compound	case	method	remark	change in transition-state energy from the clean surface, with both energies relative to the gas [eV]
*MoO2F2 → *MoOF2 + *O on Mo(110) predosed with fluorine to 10.7 atoms nm⁻²	1.12 nm² cell	optB88-vdW//rev-vdW-DF2	the same calculation in rev-vdW-DF2 missed its lab check on clean surfaces' barriers; the layer has a lower arrangement that the search missed; the layer rearranges into a higher form than its reference, and a lower one may exist; the clean surface was searched harder than the layer; only an estimate, as no saddle converged	1.07
reaction chd* → cyclo[CH2CHCHCHCHCH]* + H* on Ru(0001) precovered with 2.5 acac per nm²	1.59 nm² cell, acac: acetylacetonate, chd: 1,3-cyclohexadiene	rev-vdW-DF2	this method missed its lab check on clean surfaces' barriers; the clean surface's cell may differ in width	1.10
the reaction H2O2* → 2 OH* on Ir(111) precovered with 1.9 (Cp) per nm²	1.61 nm² cell	optB88-vdW//rev-vdW-DF2	the same calculation in rev-vdW-DF2 missed its lab check on clean surfaces' barriers; the layer has a lower arrangement that the search missed; the clean surface's cell may differ in width	-0.09
dissociative step O2* → 2 O* on the Rh(111) slab precovered to 1.9 MeCp nm⁻²	1.57 nm² cell	optB88-vdW//rev-vdW-DF2	the same calculation in rev-vdW-DF2 missed its lab check on clean surfaces' barriers; the clean surface's value is doubtful; the clean surface's cell may differ in width	-0.25